Simulation summary

optB88-vdW//rev-vdW-DF2 gives MoO₂I₂ on CH₃/Mo(321) at a precoverage of 7.2 CH₃/nm² (1.11 nm² cell) (remark: the same calculation in rev-vdW-DF2 missed its lab check on clean surfaces; the layer rearranges into a higher form than its reference, and a lower one may exist; it may split as it lands; the search may have missed a lower arrangement of the layer) a shift in adsorption energy vs. the clean surface (positive if weaker) of 3.09 eV.
rev-vdW-DF2 predicts that RuCl₄(ads) on H-precovered Ru(0001) with an H areal density of 11.8 × 10^14 cm⁻² (1.02 nm² cell) (remark: this method missed its lab check on clean surfaces; it may split as it lands) has a shift in adsorption energy vs. the clean surface (positive if weaker) of 2.16 eV.